Calculations on a neutral Sb-on-Ga antisite (site 3 of 5) in Ga5Al3Sb8 in Cm (48-atom cell) with r²SCAN yield a mean radial shift ⟨Δr⟩ of the defect's first neighbours (negative if inward) of 0.276 Å and a largest displacement of a host atom of 0.334 Å.

Calculations on AlIn5P4Sb2 in Pm, monoclinic with r²SCAN yield a ΔE_f of -0.31 eV atom⁻¹.

Calculations on HfKBr2Cl in Cmcm, orthorhombic with MACE-MPA-0 (machine-learned potential) yield an atomic volume of 30.6 Å^3/atom.

With r²SCAN+SOC, we obtain for the point defect Zn_Au in AuPtTi6 in Pm-3, cubic (1 of 4 replaced) a ΔE_sub of 1.20 eV.